Simulation summary

Crystal  Case  Theory  E_vac − E_CBM [eV]
BeHg4Te5  (010)-oriented film, ca. 9 Å thick, in the ordered crystal's own setting, outermost Te sites occupied by Se  WC  4.5